Computed values

| Compound | Symmetry | Theory | E_form [eV atom⁻¹] |
|---|---|---|---|
| AlIn2P2As | I-4m2 | DFT (PBE) | -0.35 |